First-principles data

O9 Sr2 V3 (#9) was studied in r2SCAN+U, where its G equals 40 GPa and its elastic modulus (E) equals 104 GPa.
Au1 Fe3 Sc2 (#166) was studied in r²SCAN, where its G equals 58 GPa and its elastic modulus (E) equals 150 GPa.
Within r2SCAN+rVV10, Hf1 In2 Zr9 (#123) is found to have a G of 50 GPa and an elastic modulus (E) of 129 GPa.
Within r²SCAN, Sc2Mo3Ge4 (Pnma) is found to have a G of 92 GPa and an elastic modulus (E) of 233 GPa.
Within r2SCAN+rVV10, In2BiSe (I41/amd) is found to have a G of 26 GPa and an elastic modulus (E) of 67 GPa.
Al3 Ca2 Cu7 (#10) was studied in r²SCAN, where its G equals 47 GPa and its elastic modulus (E) equals 122 GPa.
Within r2SCAN+U+rVV10, Ge1 Ni4 O8 Ti1 (#216) is found to have a G of 80 GPa and an elastic modulus (E) of 213 GPa.
Within r²SCAN, Ag1 Cr1 Se2 (#160) is found to have a G of 26 GPa and an elastic modulus (E) of 69 GPa.
Cu8 Ni1 (#164) was studied in r²SCAN, where its G equals 63 GPa and its elastic modulus (E) equals 168 GPa.
Within r²SCAN, Cu3 In1 O6 (#166) is found to have a G of 23 GPa and an elastic modulus (E) of 61 GPa.
Ba4Al5 (P63/mmc) was studied in r²SCAN, where its G equals 22 GPa and its elastic modulus (E) equals 53 GPa.
Within r²SCAN, Ga35RuN36 (Cm) is found to have a G of 95 GPa and an elastic modulus (E) of 245 GPa.